Relaxed structures from a DFT study of GaMe3 adsorbed on α-quartz SiO2(0001) with 9.7 F per nm²

They can include metastable forms and reference structures, such as a clean host or a free molecule. Learned potentials proposed many of the starting structures, and made any amorphous part.

A slab (C3F14GaH23O70Si35), relaxed in r2SCAN+rVV10 with the first 56 atoms held:
146
Lattice="12.8783 0 0 -6.4392 11.153 0 0 0 31" pbc="T T F"
O 4.898 0.035 5
H 0.004 0.703 5.009
O 0.299 1.628 5
H 8.283 2.296 5.009
O 8.578 3.221 5
H 3.683 3.89 5.009
O 3.978 4.815 5
H -0.916 5.483 5.009
O -0.621 6.408 5
H 7.363 7.076 5.009
O 7.658 8.001 5
H 2.764 8.669 5.009
O 3.058 9.595 5
H -1.836 10.263 5.009
H 6.634 0.006 5.192
H 2.035 1.599 5.192
H 10.314 3.192 5.192
H 5.714 4.786 5.192
H 1.115 6.379 5.192
H -3.485 7.972 5.192
H 4.794 9.565 5.192
O 7.541 0.274 5.441
O 2.942 1.867 5.441
O -1.658 3.46 5.441
O 6.621 5.053 5.441
O 2.022 6.647 5.441
O -2.578 8.24 5.441
O 5.701 9.833 5.441
Si 4.106 0.968 6.098
Si -0.493 2.562 6.098
Si 7.786 4.155 6.098
Si 3.187 5.748 6.098
Si -1.413 7.341 6.098
Si 6.866 8.935 6.098
Si 2.267 10.528 6.098
O 9.677 0.513 6.697
O 5.077 2.107 6.697
O 0.478 3.7 6.697
O 8.757 5.293 6.697
O 4.157 6.887 6.697
O -0.442 8.48 6.697
O -5.042 10.073 6.697
O -0.869 1.538 7.291
O 7.41 3.131 7.291
O 2.81 4.724 7.291
O -1.789 6.317 7.291
O 6.49 7.911 7.291
O 1.891 9.504 7.291
O -2.709 11.097 7.291
Si 10.744 0.739 7.89
Si 6.144 2.333 7.89
Si 1.545 3.926 7.89
Si -3.054 5.519 7.89
Si 5.224 7.113 7.89
Si 0.625 8.706 7.89
Si -3.974 10.299 7.89
O 6.636 0.922 8.494
O 2.041 2.515 8.49
O 10.324 4.107 8.488
O 5.72 5.703 8.493
O 1.119 7.295 8.491
O -3.48 8.888 8.495
O 4.796 10.477 8.486
O 10.051 1.575 9.088
O 5.445 3.171 9.085
O 0.846 4.764 9.086
O 9.131 6.35 9.088
O 4.517 7.947 9.082
O -0.071 9.544 9.087
O -4.672 11.138 9.084
Si 1.717 1.479 9.688
Si 10.001 3.072 9.687
Si 5.396 4.665 9.69
Si 0.795 6.259 9.69
Si -3.812 7.845 9.685
Si 4.464 9.442 9.681
Si -0.123 11.038 9.693
O 4.852 0.147 10.318
O 0.254 1.744 10.308
O 8.535 3.338 10.301
O 3.932 4.931 10.31
O -0.671 6.529 10.307
O 7.586 8.083 10.276
O 3.002 9.71 10.302
O 7.406 0.083 10.87
O 2.808 1.675 10.865
O -1.789 3.266 10.867
O 6.488 4.855 10.866
O 1.887 6.454 10.865
O -2.734 8.039 10.877
O 5.556 9.631 10.857
Si 4.115 0.977 11.495
Si -0.482 2.563 11.494
Si 7.797 4.152 11.489
Si 3.196 5.753 11.493
Si -1.414 7.343 11.492
Si 6.866 8.918 11.459
Si 2.272 10.526 11.493
O -5.002 10.048 12.01
O 9.694 0.498 12.105
O 5.088 2.107 12.106
O 0.495 3.693 12.104
O 8.77 5.286 12.098
O 4.175 6.887 12.097
O -0.447 8.484 12.099
O -0.864 1.552 12.691
O 7.42 3.137 12.683
O 2.811 4.751 12.695
O -1.792 6.338 12.695
O 6.497 7.938 12.684
O 1.884 9.515 12.688
O -2.723 11.129 12.7
Si 5.296 7.037 13.245
Si 0.68 8.62 13.244
Si -3.953 10.249 13.208
Si 10.817 0.649 13.251
Si 6.21 2.257 13.253
Si 1.61 3.854 13.257
Si -2.993 5.436 13.25
F 10.456 4.026 13.649
F 5.87 5.627 13.639
F 1.244 7.203 13.627
F 4.956 10.393 13.643
F 6.764 0.845 13.664
F 2.19 2.448 13.662
F -3.418 8.875 13.744
F -4.729 10.953 14.383
F 10.191 1.273 14.538
F 5.59 2.92 14.524
F 0.974 4.488 14.533
F 9.253 6.069 14.53
F 4.669 7.666 14.528
F 0.059 9.242 14.535
H 4.209 1.116 15.775
H -2.004 10.506 15.879
H 0.182 1.596 16.176
C 4.025 0.23 16.386
H -4.542 8.638 16.613
Ga 2.107 0.047 16.784
H 1.534 2.572 16.765
H 6.732 9.383 16.773
C 0.978 1.647 16.925
C -5.109 9.426 17.113
H 4.599 0.356 17.308
H 0.487 1.708 17.898
H -5.111 9.196 18.182

A slab (C3F14GaH23O70Si35), relaxed in r2SCAN+rVV10 with the first 56 atoms held:
146
Lattice="12.8783 0 0 -6.4392 11.153 0 0 0 31" pbc="T T F"
O 4.898 0.035 5
H 0.004 0.703 5.009
O 0.299 1.628 5
H 8.283 2.296 5.009
O 8.578 3.221 5
H 3.683 3.89 5.009
O 3.978 4.815 5
H -0.916 5.483 5.009
O -0.621 6.408 5
H 7.363 7.076 5.009
O 7.658 8.001 5
H 2.764 8.669 5.009
O 3.058 9.595 5
H -1.836 10.263 5.009
H 6.634 0.006 5.192
H 2.035 1.599 5.192
H 10.314 3.192 5.192
H 5.714 4.786 5.192
H 1.115 6.379 5.192
H -3.485 7.972 5.192
H 4.794 9.565 5.192
O 7.541 0.274 5.441
O 2.942 1.867 5.441
O -1.658 3.46 5.441
O 6.621 5.053 5.441
O 2.022 6.647 5.441
O -2.578 8.24 5.441
O 5.701 9.833 5.441
Si 4.106 0.968 6.098
Si -0.493 2.562 6.098
Si 7.786 4.155 6.098
Si 3.187 5.748 6.098
Si -1.413 7.341 6.098
Si 6.866 8.935 6.098
Si 2.267 10.528 6.098
O 9.677 0.513 6.697
O 5.077 2.107 6.697
O 0.478 3.7 6.697
O 8.757 5.293 6.697
O 4.157 6.887 6.697
O -0.442 8.48 6.697
O -5.042 10.073 6.697
O -0.869 1.538 7.291
O 7.41 3.131 7.291
O 2.81 4.724 7.291
O -1.789 6.317 7.291
O 6.49 7.911 7.291
O 1.891 9.504 7.291
O -2.709 11.097 7.291
Si 10.744 0.739 7.89
Si 6.144 2.333 7.89
Si 1.545 3.926 7.89
Si -3.054 5.519 7.89
Si 5.224 7.113 7.89
Si 0.625 8.706 7.89
Si -3.974 10.299 7.89
O 6.632 0.921 8.497
O 2.042 2.514 8.488
O 10.325 4.107 8.487
O 5.72 5.702 8.49
O 1.119 7.294 8.491
O -3.479 8.888 8.493
O 4.801 10.48 8.488
O 10.048 1.575 9.087
O 5.446 3.171 9.085
O 0.847 4.763 9.087
O 9.129 6.353 9.087
O 4.522 7.948 9.084
O -0.073 9.542 9.087
O -4.674 11.136 9.084
Si 1.714 1.478 9.684
Si 9.999 3.072 9.685
Si 5.394 4.665 9.687
Si 0.795 6.258 9.689
Si -3.806 7.848 9.687
Si 4.473 9.444 9.685
Si -0.129 11.035 9.693
O 4.844 0.136 10.317
O 0.248 1.745 10.299
O 8.532 3.341 10.296
O 3.93 4.93 10.305
O -0.669 6.524 10.309
O 7.6 8.1 10.293
O 3.008 9.713 10.3
O 7.401 0.079 10.87
O 2.803 1.673 10.862
O -1.793 3.266 10.866
O 6.485 4.857 10.865
O 1.887 6.452 10.865
O -2.72 8.041 10.87
O 5.564 9.634 10.861
Si 4.103 0.963 11.493
Si -0.485 2.559 11.489
Si 7.797 4.158 11.481
Si 3.194 5.75 11.49
Si -1.409 7.342 11.493
Si 6.874 8.928 11.478
Si 2.273 10.527 11.489
O 9.685 0.507 12.098
O 5.087 2.101 12.085
O 0.493 3.689 12.099
O 8.769 5.289 12.095
O 4.172 6.881 12.097
O -0.436 8.476 12.102
O -5.013 10.056 12.061
O -0.865 1.545 12.683
O 7.419 3.14 12.677
O 2.812 4.741 12.69
O -1.79 6.334 12.694
O 6.495 7.928 12.686
O 1.893 9.514 12.684
O -2.728 11.131 12.707
Si 10.812 0.648 13.243
Si 6.214 2.247 13.221
Si 1.611 3.843 13.248
Si -2.992 5.434 13.247
Si 5.294 7.029 13.244
Si 0.693 8.615 13.243
Si -3.937 10.231 13.249
F 6.763 0.84 13.65
F 2.188 2.435 13.649
F 10.453 4.02 13.641
F 5.864 5.616 13.637
F 1.26 7.199 13.628
F 4.938 10.385 13.629
F -3.363 8.832 13.682
F 10.192 1.275 14.531
F 5.574 2.911 14.497
F 0.98 4.471 14.531
F 9.252 6.057 14.531
F 4.666 7.652 14.531
F 0.079 9.239 14.537
F -4.65 10.864 14.484
H -1.513 11.041 15.558
H 3.525 0.946 15.875
H 8.054 2.594 16.204
C 4.45 0.543 16.291
H 7.891 0.833 16.303
C 7.594 1.774 16.765
Ga 5.644 1.997 16.857
H -2.268 11.074 17.147
H 3.877 3.826 17.248
H 5.51 4.505 17.398
C 4.886 3.637 17.619
H 8.029 1.811 17.768
H 4.822 3.553 18.707

A slab (C3F14GaH23O70Si35), relaxed in r2SCAN+rVV10 with the first 56 atoms held:
146
Lattice="12.8783 0 0 -6.4392 11.153 0 0 0 31" pbc="T T F"
O 4.898 0.035 5
H 0.004 0.703 5.009
O 0.299 1.628 5
H 8.283 2.296 5.009
O 8.578 3.221 5
H 3.683 3.89 5.009
O 3.978 4.815 5
H -0.916 5.483 5.009
O -0.621 6.408 5
H 7.363 7.076 5.009
O 7.658 8.001 5
H 2.764 8.669 5.009
O 3.058 9.595 5
H -1.836 10.263 5.009
H 6.634 0.006 5.192
H 2.035 1.599 5.192
H 10.314 3.192 5.192
H 5.714 4.786 5.192
H 1.115 6.379 5.192
H -3.485 7.972 5.192
H 4.794 9.565 5.192
O 7.541 0.274 5.441
O 2.942 1.867 5.441
O -1.658 3.46 5.441
O 6.621 5.053 5.441
O 2.022 6.647 5.441
O -2.578 8.24 5.441
O 5.701 9.833 5.441
Si 4.106 0.968 6.098
Si -0.493 2.562 6.098
Si 7.786 4.155 6.098
Si 3.187 5.748 6.098
Si -1.413 7.341 6.098
Si 6.866 8.935 6.098
Si 2.267 10.528 6.098
O 9.677 0.513 6.697
O 5.077 2.107 6.697
O 0.478 3.7 6.697
O 8.757 5.293 6.697
O 4.157 6.887 6.697
O -0.442 8.48 6.697
O -5.042 10.073 6.697
O -0.869 1.538 7.291
O 7.41 3.131 7.291
O 2.81 4.724 7.291
O -1.789 6.317 7.291
O 6.49 7.911 7.291
O 1.891 9.504 7.291
O -2.709 11.097 7.291
Si 10.744 0.739 7.89
Si 6.144 2.333 7.89
Si 1.545 3.926 7.89
Si -3.054 5.519 7.89
Si 5.224 7.113 7.89
Si 0.625 8.706 7.89
Si -3.974 10.299 7.89
O 6.643 0.923 8.491
O 2.041 2.515 8.491
O 10.319 4.107 8.491
O 5.719 5.702 8.494
O 1.119 7.294 8.491
O -3.483 8.888 8.497
O 4.797 10.479 8.488
O 10.05 1.576 9.088
O 5.446 3.169 9.086
O 0.847 4.763 9.086
O 9.13 6.352 9.087
O 4.519 7.948 9.082
O -0.069 9.544 9.087
O -4.672 11.138 9.084
Si 1.717 1.479 9.688
Si 9.998 3.071 9.691
Si 5.396 4.664 9.69
Si 0.795 6.259 9.689
Si -3.811 7.845 9.688
Si 4.467 9.442 9.684
Si -0.118 11.04 9.69
O 4.856 0.153 10.307
O 0.254 1.743 10.31
O 8.535 3.334 10.312
O 3.93 4.926 10.308
O -0.67 6.528 10.307
O 7.591 8.087 10.289
O 3.005 9.709 10.305
O 7.409 0.082 10.869
O 2.809 1.674 10.864
O -1.788 3.267 10.867
O 6.487 4.854 10.867
O 1.888 6.453 10.864
O -2.73 8.04 10.875
O 5.559 9.632 10.86
Si 4.119 0.977 11.488
Si -0.482 2.564 11.495
Si 7.794 4.153 11.496
Si 3.197 5.753 11.491
Si -1.413 7.343 11.492
Si 6.866 8.92 11.47
Si 2.274 10.526 11.496
O -5.007 10.053 12.029
O 9.696 0.496 12.108
O 5.091 2.107 12.102
O 0.496 3.695 12.102
O 8.767 5.289 12.102
O 4.181 6.884 12.087
O -0.444 8.482 12.099
O -0.865 1.555 12.693
O 7.412 3.146 12.696
O 2.812 4.753 12.696
O -1.791 6.336 12.694
O 6.493 7.941 12.695
O 1.885 9.514 12.69
O -2.708 11.119 12.687
Si 5.29 7.039 13.248
Si 0.679 8.621 13.247
Si -3.934 10.24 13.207
Si 10.818 0.652 13.255
Si 6.209 2.25 13.254
Si 1.614 3.851 13.253
Si -2.992 5.436 13.252
F 6.774 0.835 13.646
F 2.194 2.443 13.65
F 10.455 4.025 13.646
F 1.242 7.204 13.635
F 5.861 5.631 13.651
F -3.397 8.858 13.72
F 4.961 10.399 13.652
F -4.666 10.951 14.407
F 10.188 1.277 14.54
F 5.578 2.877 14.536
F 0.98 4.473 14.537
F 9.259 6.069 14.534
F 4.638 7.668 14.519
F 0.055 9.247 14.534
H 8.07 8.155 16.103
H 6.467 8.929 16.153
H -2.168 10.016 16.245
H 4.07 0.627 16.338
H -0.3 0.917 16.69
H 1.146 1.946 16.689
C 7.436 8.854 16.652
Ga -4.613 10.629 16.828
C -2.657 10.827 16.79
C 0.694 1.052 17.122
H 7.251 8.419 17.639
H -2.248 10.821 17.804
H 0.557 1.245 18.19

A slab (C3F14GaH23O70Si35), relaxed in r2SCAN+rVV10 with the first 56 atoms held:
146
Lattice="12.8783 0 0 -6.4392 11.153 0 0 0 31" pbc="T T F"
O 4.898 0.035 5
H 0.004 0.703 5.009
O 0.299 1.628 5
H 8.283 2.296 5.009
O 8.578 3.221 5
H 3.683 3.89 5.009
O 3.978 4.815 5
H -0.916 5.483 5.009
O -0.621 6.408 5
H 7.363 7.076 5.009
O 7.658 8.001 5
H 2.764 8.669 5.009
O 3.058 9.595 5
H -1.836 10.263 5.009
H 6.634 0.006 5.192
H 2.035 1.599 5.192
H 10.314 3.192 5.192
H 5.714 4.786 5.192
H 1.115 6.379 5.192
H -3.485 7.972 5.192
H 4.794 9.565 5.192
O 7.541 0.274 5.441
O 2.942 1.867 5.441
O -1.658 3.46 5.441
O 6.621 5.053 5.441
O 2.022 6.647 5.441
O -2.578 8.24 5.441
O 5.701 9.833 5.441
Si 4.106 0.968 6.098
Si -0.493 2.562 6.098
Si 7.786 4.155 6.098
Si 3.187 5.748 6.098
Si -1.413 7.341 6.098
Si 6.866 8.935 6.098
Si 2.267 10.528 6.098
O 9.677 0.513 6.697
O 5.077 2.107 6.697
O 0.478 3.7 6.697
O 8.757 5.293 6.697
O 4.157 6.887 6.697
O -0.442 8.48 6.697
O -5.042 10.073 6.697
O -0.869 1.538 7.291
O 7.41 3.131 7.291
O 2.81 4.724 7.291
O -1.789 6.317 7.291
O 6.49 7.911 7.291
O 1.891 9.504 7.291
O -2.709 11.097 7.291
Si 10.744 0.739 7.89
Si 6.144 2.333 7.89
Si 1.545 3.926 7.89
Si -3.054 5.519 7.89
Si 5.224 7.113 7.89
Si 0.625 8.706 7.89
Si -3.974 10.299 7.89
O 6.637 0.922 8.494
O 2.041 2.515 8.489
O 10.324 4.107 8.487
O 5.721 5.703 8.492
O 1.118 7.294 8.491
O -3.48 8.888 8.495
O 4.797 10.478 8.486
O 10.05 1.575 9.088
O 5.445 3.171 9.085
O 0.847 4.763 9.086
O 9.13 6.351 9.088
O 4.517 7.947 9.082
O -0.072 9.544 9.087
O -4.672 11.138 9.084
Si 1.717 1.479 9.687
Si 10 3.072 9.687
Si 5.396 4.665 9.689
Si 0.795 6.259 9.689
Si -3.81 7.845 9.685
Si 4.464 9.442 9.681
Si -0.124 11.038 9.692
O 4.852 0.147 10.316
O 0.253 1.744 10.306
O 8.534 3.339 10.3
O 3.932 4.932 10.307
O -0.671 6.528 10.307
O 7.588 8.088 10.279
O 3.001 9.71 10.299
O 7.406 0.082 10.87
O 2.809 1.676 10.863
O -1.79 3.266 10.866
O 6.487 4.854 10.866
O 1.888 6.454 10.864
O -2.731 8.04 10.876
O 5.555 9.631 10.857
Si 4.115 0.976 11.494
Si -0.483 2.563 11.492
Si 7.796 4.151 11.488
Si 3.196 5.753 11.492
Si -1.414 7.343 11.492
Si 6.865 8.919 11.462
Si 2.272 10.525 11.492
O -5.008 10.051 12.019
O 9.694 0.497 12.102
O 5.089 2.105 12.105
O 0.493 3.693 12.102
O 8.768 5.287 12.098
O 4.175 6.886 12.097
O -0.445 8.482 12.1
O -0.865 1.551 12.689
O 7.42 3.135 12.682
O 2.812 4.748 12.692
O -1.793 6.337 12.694
O 6.497 7.936 12.684
O 1.887 9.512 12.685
O -2.724 11.127 12.697
Si 10.816 0.649 13.248
Si -2.995 5.437 13.25
Si 5.297 7.035 13.245
Si 0.685 8.615 13.242
Si -3.949 10.244 13.21
Si 6.211 2.255 13.253
Si 1.611 3.85 13.252
F 10.453 4.027 13.65
F 5.87 5.625 13.638
F 1.25 7.197 13.621
F 4.955 10.393 13.642
F 6.766 0.843 13.662
F 2.189 2.442 13.653
F -3.411 8.865 13.73
F -4.712 10.938 14.401
F 10.189 1.273 14.535
F 5.591 2.917 14.524
F 0.979 4.479 14.533
F 9.251 6.073 14.528
F 4.67 7.664 14.529
F 0.069 9.232 14.537
H 4.233 1.098 15.785
H -1.915 10.495 15.8
C 4.098 0.179 16.359
H -4.349 8.497 16.533
H 0.061 1.292 16.592
H 1.463 2.376 16.677
H 6.901 9.171 16.753
Ga -4.237 11.058 16.805
C 1.029 1.456 17.073
C -4.935 9.243 17.073
H 4.696 0.283 17.269
H 0.829 1.614 18.136
H -4.908 8.972 18.132
